DFT results

## amorphous HfO2 surface with F at an areal density of 6.7 atoms/nm², surface Hf atom (bonded to 5 F and O, and to Cl of the adsorbate; 1.7 Å below the adsorbate-free surface's top heavy atom) beside reacted SiCl4 (split into Cl3Si (on O) and Cl (on Hf)), areal coverage of 0.84 per square nanometer
PBEsol ΔSCF on r2SCAN+rVV10 geometries results
remark: its lab check passed, but had no case like this; one small patch, and a learned potential made the glass; the surface is metastable, as it has a lower form; its calibration, in a metal, may not carry over; other products may be lower; less sure for a transition metal in a compound
E_B(Hf 4f7/2) (adsorbate-free surface E_vac = 0, calibrated to one experimental line): 22.62 eV

## clean NiSi(010) slab (Miller indices referred to the Pnma cell with b shortest), Hf atom (bonded to 3 N and 5 C) of intact adsorbed HfCp(NMe2)3, areal coverage of 0.44 per square nanometer
r2SCAN ΔSCF on r2SCAN+rVV10 geometries results
remark: its lab check passed, but had no case like this; the thin slab distorts; the surface is metastable, as it has a lower form; its calibration, in a metal, may not carry over; less sure for a transition metal in a compound
BE(Hf 4f7/2) relative to the Fermi edge with single-line experimental calibration: 16.19 eV